compound  case  theory  remark  result
the reaction Hf(CH3O)(MeCp)2* → Hf(MeCp)2* + CH3O* on Hf/N-terminated HfN(100)  -  optB88-vdW//rev-vdW-DF2  the same calculation in rev-vdW-DF2 missed its lab check  energy barrier for the surface reaction from the adsorbed initial state 1.04 eV
Si  zinc–carbon complex (Zn_Si–Cᵢ), net spin 0 μB at charge 0 and 1 μB at charge -1, in a metastable form at charge -1  HSE06 hybrid DFT  it has rearranged away from the named sites; the same atoms are lower as another defect; one charge would lose its carrier to a band  ε(0/1-) − E_v 1.20 eV; E_c − ε(0/1-) -0.06 eV
C₂H₄ on Al/Rh-terminated RhAl(110) in the presence of preadsorbed Al(CH₃) (4.0 × 10¹⁴ cm⁻²)  1.01 nm² cell  optB88-vdW//rev-vdW-DF2  the same calculation in rev-vdW-DF2 missed its lab check on clean surfaces; the layer rearranges into a lower form than its reference  adsorption energy (negative values indicate binding) -0.93 eV; change in adsorbate binding energy from the clean surface (positive = weakened, negative = strengthened) 0.10 eV
alpha-cristobalite SiO₂ (101) surface, single silanol coverage 4.9 /nm²  reaction O-Mn(C5H5)* + HCOOH → O-Mn(O2CH)* + CpH (co-reactant's ligand exchange; following O-H* + MnCp2 → O-Mn(C5H5)* + CpH; the grafted Mn is bonded to one O and one OH of the surface), 1.63 nm² cell  transition-state theory on RPBE//r2SCAN+rVV10  r2SCAN+rVV10 missed its lab check on barriers; the reference surface isn't in its lowest form; the reference surface relaxed to a lower form; the surface rearranged as it relaxed  log10 of the reaction rate per free site in s⁻¹ from the gas at 1 Torr and 300 °C 1.7; log10 of the reaction rate per free site in s⁻¹ from the gas at 1 Torr and 400 °C 1.6; log10 k (s⁻¹) for barrier crossing from the adsorbed state, 100 °C 11.9
an extra Sb atom in amorphous SiBCN with 8% H  mean over cells' lowest sites  r2SCAN meta-GGA  not checked against measurements; the glass is a bond-switching model; the guest binds to a flaw of the glass in some cells; charge or spin leaves the guest in some cells; an electronic state is unsure  ε(0/1-) − E_v 1.64 eV
BeO with 4.17% cation-site Zn doping in the layered-hexagonal (h-BN-type) phase, layers held planar  stress-free, one quasi-random Be46Zn2O48 cell  HSE06 on r2SCAN+rVV10 geometries  not checked against measurements  ΔE vs. wurtzite (B4) 255.2 meV per formula unit
In-Ga-Zn oxide (amorphous, 1:1:2 metal atomic ratio)  Zn atom (neighbours O at 1.92, 1.96, 2.06 and 2.09 Å; nearest metal Zn at 2.95 Å; 2.49 Å from the defect) at interstitial H (charge +1; as a hydroxyl; nearest metals Zn at 2.4 Å, Zn at 2.4 Å, Zn at 2.5 Å, In at 2.7 Å and Zn at 2.8 Å)  LAK on r2SCAN geometries  such values missed their lab check; a learned potential made the glass; includes a lasting rearrangement of the glass  ⁶⁷Zn quadrupole coupling constant (C_Q) -21.4 MHz; η (EFG) 0.70
outward migration of nitrogen at the Ru(10-15) stepped surface  1.0 N atoms/nm², from its most stable site up to 2.15 Å deep to that on the surface  r2SCAN+rVV10 + harmonic transition-state theory on rescaled rev-vdW-DF2 geometries and vibrations  the same calculation in rev-vdW-DF2 missed its lab check; almost no barrier, so only a formal rate  log₁₀(k/s⁻¹) at 200 °C 12.7; log₁₀(k/s⁻¹) at 300 °C 12.8; log₁₀(k/s⁻¹) at 400 °C 12.8
bare θ-TaN(0001), ending in Ta  surface Ta atom (bonded to 3 N, and to Cl of the adsorbate; level with the adsorbate-free surface's top heavy atom; one of 6 alike) beside reacted MoCl5 (split into Cl2Mo (on Ta) and 3 × Cl (on Ta)), coverage 1.12 per nm²  r2SCAN on r2SCAN+rVV10 geometries  the surface is metastable, as it has a lower form; other products may be lower  Bader atomic charge q(Ta) in the electronic ground state 1.04 e; Bader charge on Ta in the core-hole state, including the charge of the hole 0.39 e; range of initial-state Ta 4f7/2 core-level shifts among like atoms (max − min) 0.25 eV
a-InGaO (In:Ga = 2:1)  O atom (bonded to 3 In and 1 Ga; 3.70 Å from the defect) at an O vacancy (charge +2; the missing O was bonded to 4 In; nearest metals In at 2.2 Å, In at 2.3 Å, In at 2.3 Å, In at 2.5 Å and In at 3.6 Å)  LAK on r2SCAN geometries  such values missed their lab check; a learned potential made the glass; the sign means little, as η is near 1  ¹⁷O QCC (C_Q) -1.06 MHz
a shorted capacitor of polar (Pca21) Hf0.5Zr0.5O2 (001) between Ag(111) electrodes  8 cation planes thick, ordered alloy, fcc Ag strained to fit the film, abrupt single-domain model, polarization counted from cubic fluorite  RPBE on r2SCAN+rVV10 geometries  the same calculation in HSE06 missed its lab check  φ_Bn at the interface where P points from the film into the electrode 2.07 eV; p-type Schottky barrier with polarisation pointing towards the interface 2.09 eV
reactant-side minimum of Ir(acac)(CO) + HBr = IrH(acac)Br(CO), a gas-phase oxidative addition  singlet; acac: acetylacetonate  PBE0-D3(BJ)//ωB97X-D3(BJ)  not checked against measurements  enthalpy change from the free reactants at 298 K -108.6 kJ mol⁻¹
reaction Ti(CH₃)Cl₃* + SiCl₃* → Ti(CH₃)Cl₂* + SiCl₄* on C49-TiSi₂(021) with Si termination (axis convention a < c < b)  -  optB88-vdW//rev-vdW-DF2  the same calculation in rev-vdW-DF2 missed its lab check; an adsorbed state has a lower form, perhaps behind a barrier; the path may rise further; only an estimate, as no saddle converged; further bonds break past the saddle  ΔE‡ from the separately adsorbed reactants 0.20 eV
Y/Mo co-substituted Pca2₁ Hf₀.₅Zr₀.₅O₂ (Y on 12.5% of cation sites, Mo on 6.25% of cation sites)  stress-free, one quasi-random Hf13Zr13Y4Mo2O64 cell, single domain, axis 1 the long one and 3 along the polarization as counted from fluorite  r2SCAN+rVV10  not checked against measurements  piezoelectric stress coefficient e33 -1.82 C/m²; piezoelectric stress coefficient e31 -2.13 C/m²; piezoelectric stress coefficient e32 -1.79 C/m²; piezoelectric stress coefficient e15 -0.30 C/m²; piezoelectric stress coefficient e24 0.68 C/m²
In-Ga-Zn oxide (amorphous, 2:1:1 metal atomic ratio)  O atom (bonded to 1 In and 2 Ga; 3.51 Å from the defect) at an O vacancy with one H 2.3 Å away (charge -1; as H on metal; the missing O was bonded to 1 In and 2 Ga; the metals nearest to the vacant site are Ga at 1.7 Å, In at 1.7 Å, Ga at 2.2 Å, Zn at 3.2 Å and In at 3.2 Å)  LAK on r2SCAN geometries  such values missed their lab check; a learned potential made the glass; it may ionize in a larger cell; metals trap two of the electrons, and in HSE06 such forms are almost never as stable as charge +1  ¹⁷O QCC (C_Q) 4.52 MHz
AlH(iPr-amd) adsorbed on Al/Cu-terminated θ-CuAl2(101)  iPr-amd: N,N'-diisopropylacetamidinate  RPBE//rev-vdW-DF2  the same calculation in rev-vdW-DF2 missed its lab check  ΔE_form (ref. Al(s), CH₄(g), NH₃(g), H₂(g)) 7.43 eV
sapphire (Al₂O₃)  magnesium–zinc complex (Mg_Al–Zn_Al), charge 0, spin 1, about C1 symmetry, nucleus: Zn with 6 O at 1.92 to 2.24 Å, part of the defect, 2.24 Å from the atom with the most spin  DD-PBE0 on HSE06 geometries  -  spin density integrated over the atom's Voronoi cell 0.126 electrons
single B atom adsorbed on Ti(0001)  -  transition-state theory on RPBE  the same calculation in r2SCAN+rVV10 missed its lab check on barriers; the adatom is metastable, as it's lower once it enters or rearranges the surface; the prefactor is assumed, and may be tenfold off  hopping rate per path in the easiest direction at 25 °C 6.9e+08 s⁻¹; hopping rate per path in the easiest direction at 100 °C 5.4e+09 s⁻¹; hopping rate per path in the easiest direction at 250 °C 6.1e+10 s⁻¹; hopping rate per path in the easiest direction at 400 °C 2.5e+11 s⁻¹
cubic In₂O₃  gallium–nitrogen complex (Ga_In–N_O), charge +3, spin 1, on the In site with 6 O at a mean 2.19 Å, about C1 symmetry, nucleus: Ga with 4 O at 1.89 to 1.97 Å and 1 N at 2.06 Å, part of the defect, 2.06 Å from the atom with the most spin  PBEsol on HSE06 geometries  the ground state is unsure; the isotropic part lacks core polarization  Fermi contact term for ⁶⁹Ga 85.2 MHz; axial hyperfine coupling constant b of ⁶⁹Ga (with A∥ = a + 2b) 13.5 MHz
gas-phase ligand exchange Cu(P(CH3)3)(acac) + Si2H6 → CuH(P(CH3)3) + CH3C(O)CHC(CH3)OSiH2SiH3  acac: acetylacetonate  PBE0-D3(BJ)//ωB97X-D3(BJ)  not checked against measurements  enthalpy change of the reaction at 298 K 91.2 kJ mol⁻¹
on Rh(100), the step Rh(CH₃C(O)CHC(CH₂)O)(a) → Rh(a) + CH₃C(O)CHC(CH₂)O(a)  -  optB88-vdW//rev-vdW-DF2  the same calculation in rev-vdW-DF2 missed its lab check; the barrier may be too low, as DFT didn't follow the whole path; an earlier saddle may be higher  energy barrier for the surface reaction from the adsorbed initial state 0.96 eV
single Sn atom on free-standing monolayer 1H-MoTe₂ with a single Mo vacancy  -  HSE06+rVV10 on r2SCAN+rVV10 geometries  not checked against measurements; leaving the opening costs more  ΔE‡ for passage through the sheet from the most stable site 2.09 eV
freestanding ZrO₂ membrane with (100) faces and 6 cation layers, derived from the polar oIII polymorph (Pca2_1)  polar axis c, 1×2 cell, bare, doped with 2 Sm for Zr and 1 O vacancy per 51 Å² cell, dopants in the outermost cation layer  LDA on r2SCAN+rVV10 geometries  the same calculation in r2SCAN+rVV10 missed its lab check; the doped film is only metastable; the doped film is only metastable with the dopants in the middle; includes a rearrangement of a face with the dopants in the middle  dopant segregation energy referenced to the mid-film site, negative when segregation is favored -0.721 eV per Sm
[CeF₂(H₂O)₇]²⁺(aq)  tricapped trigonal prismatic, singlet  ωB97M-V/SMD//B3LYP-D4 with no outer waters  -  minimum Ce–F Wiberg bond order 1; WBI_max(Ce–F) 1.01; smallest Ce–O(water) Wiberg bond index (WBI) 0.30; maximum cerium–water bond order (Wiberg) 0.37
otherwise bare AlAs(110) surface  reaction Cl* + H* → HCl(g) (recombinative desorption) at two top atoms that face each other across a trough (Al-Cl and As-H), 1.36 nm² cell  RPBE//r2SCAN+rVV10  not checked against measurements  reaction energy to the separated products 0.96 eV
the reaction Ir(EtCp)(cod)* → Ir(cyclo[CCH2CH2CHCHCH2CH2CH])(EtCp)* + H* on Ir(211) precovered with 7.7 O per nm²  1.82 nm² cell, cod: 1,5-cyclooctadiene  optB88-vdW//rev-vdW-DF2  the same calculation in rev-vdW-DF2 missed its lab check on clean surfaces' barriers; the barrier may be too high, as the path starts above the reactants' lowest state; the clean surface was searched harder than the layer; it binds differently on the clean surface  E_TS(covered) − E_TS(clean), both relative to the gas phase 3.50 eV
reaction MoH2Cp2* + O* → MoH2(cyclo[CCHCHCHCH])(Cp)* + OH* on Mo(110) precovered with 6.8 O per nm²  1.75 nm² cell  r2SCAN+rVV10//rev-vdW-DF2  the same calculation in rev-vdW-DF2 missed its lab check on clean surfaces' barriers; an adsorbate's ring lies on the surface, and has nearly left its metal  ΔE‡ from the separately adsorbed reactants 1.62 eV
hydroxyl-terminated monoclinic HfO₂ (-111) (terminal OH: 2.3 nm⁻², bridging OH: 2.3 nm⁻², H₂O: 2.3 nm⁻²)  C atom (bonded to 3 H and O) of intact adsorbed MeOH, coverage 0.76 per nm²  PBEsol ΔSCF on r2SCAN+rVV10 geometries  its lab check passed, but had no case like this  C 1s core ionization energy (relative to the vacuum level of the surface with no adsorbate, calibrated using one experimental peak) 291.89 eV
anatase TiO2 with 1 Y for Ti and 1 V for Ti in 16 formula units  lowest arrangement found, stress-free, space group P1, the ideal anatase cell's axes a ≤ b  DFT (PBEsol)  the same calculation in r2SCAN+rVV10 missed its lab check; the cell is polar, so this may be a frozen ferroelectric's response  soft-mode frequency ω_s in the a direction 247 cm^-1; wavenumber of the soft transverse optical phonon polarised along b 239 cm^-1; frequency of the c-polarised soft phonon 303 cm^-1; relative weight of the soft mode in the phonon part of the permittivity (E ∥ a) 0.22; soft-mode fraction of the ionic dielectric tensor component ε_ion,bb 0.42; relative contribution of the soft mode to the lattice dielectric constant along c 0.16
a-InGaO (In:Ga = 1:1)  In atom (with a share of the trapped electrons; neighbours O at 2.08, 2.16, 2.18 and 2.40 Å; nearest metal Ga at 2.95 Å; 1.98 Å from the defect) at an O vacancy (charge 0; the missing O was bonded to 2 In and 1 Ga; nearest metals Ga at 1.6 Å, In at 2.0 Å, In at 2.3 Å, In at 3.6 Å and In at 3.7 Å)  r2SCAN ΔSCF  not checked against measurements; a learned potential made the glass  In 3d chemical shift in binding energy, referenced to the average of all In sites in the defect-free film 0.15 eV
O vacancy with added 2 H near the interface of HfO2/SiO2 on Si(001) (model 2)  0.0 Å into the Si from interface 1, the upper (001) face of Si against SiO2  HISS  one site in one model; shallow levels aren't counted  single stable charge state over the full range of E_F in the Si gap 0.00 e
bilayer MgBr₂ stacked AbC AcB with one layer rotated in plane by 180°  sites lettered from the bottom, anions in capitals  rev-vdW-DF2 with spin-orbit coupling  not checked against measurements  valence band maximum at the Γ point with respect to the top-surface vacuum level -7.308 eV; layer 1 contribution to the VBM (layers counted from the bottom) 48 %; layer 2 contribution to the VBM (layers counted from the bottom) 52 %; conduction band minimum at Γ relative to the top vacuum level -2.944 eV; proportion of the conduction-band-edge state localised in layer 1 from the bottom 50 %; proportion of the conduction-band-edge state localised in layer 2 from the bottom 50 %